First-principles data

At the r2SCAN on HSE06 geometries level, Sn on Zn's site next to a vacancy of Zn in wurtzite ZnO (space group P63mc) (charge +1, spin 1/2, about C1 symmetry, nucleus: O with 4 Zn at 1.96 to 1.99 Å, 3.0 Å from the atom with the most spin) (remark: in a test radical the isotropic part was over 25% off the all-electron value) shows an isotropic ¹⁷O hyperfine coupling a of -5.53 MHz and an axial ¹⁷O hyperfine coupling b (A∥ = a + 2b) of -8.04 MHz.